Computed values

N at the Σ11 (113)[1-10] symmetric tilt grain boundary in bcc Mo, one solute atom per 0.99 nm² / RPBE (remark: only its sign in r2SCAN was checked against measurements) / solute-induced change in the work of separation per solute atom in the Rice-Wang model, lowest-energy site on either fracture surface (negative = embrittling): -0.38 eV